Within PBEsol + Boltzmann transport with a constant mean free path, Ge3 Ir2 Lu3 in Cmcm, #63 (r2SCAN structure, axes a < b < c) (remark: the same calculation in r2SCAN missed its lab check; the mean Hall coefficient's sign depends on the scattering that is assumed; so anisotropic that a polycrystal's value can lie far from the mean) is found to have an ordinary weak-field Hall coefficient at 295 K (negative if electron-like) (field along a) of -8.27 ×10⁻¹⁰ m³/C, an ordinary weak-field Hall coefficient at 295 K (negative if electron-like) (field along b) of 0.839 ×10⁻¹⁰ m³/C, an ordinary weak-field Hall coefficient at 295 K (negative if electron-like) (field along c) of 1.67 ×10⁻¹⁰ m³/C and an ordinary weak-field Hall coefficient at 295 K (negative if electron-like) (averaged over directions) of -1.92 ×10⁻¹⁰ m³/C. Within RPBE + Boltzmann transport with electron-phonon scattering, LiRhIn2 in Fm-3m (remark: the same calculation in r2SCAN missed its lab check on Hall coefficients for a constant mean free path) is found to have an ordinary weak-field Hall coefficient at 295 K (negative if electron-like) of 1.09 ×10⁻¹⁰ m³/C and a phonon-limited Hall mobility at 295 K of 10 cm²/(V s).